Computed values

Hf3Si3N8 [Imm2]
functional: PET-OMAD-S+D3(BJ) (machine-learned potential)
mean atomic volume: 10.8 Å³/atom

Cd3Se2Te [Cmc21]
functional: PBEsol
mean atomic volume: 30.0 Å³/atom